Simulation summary

With DFT-HSE06, we obtain for NbCo₃Al₂ (P4/mmm) (at 20 gigapascals) a density of states within about 0.2 eV of the Fermi level of 0.290 states/eV per atom. Calculations on AlInGaBAs₄ (Pm) with AM05 yield a theoretical band gap of 0.4 eV. With PET-OMat-S (machine-learned potential), we obtain for Ti₃AsN (P6₃/mmc) (remark: without LO-TO splitting) a highest zone-center phonon of 774 cm⁻¹. With r²SCAN+rVV10, we obtain for orthorhombic GeS (Pnma) (+4.5% shear strain between [010] and [100]) an energy relative to the unstrained cell of 3.282 meV/atom and a shear stress of 1.105 GPa.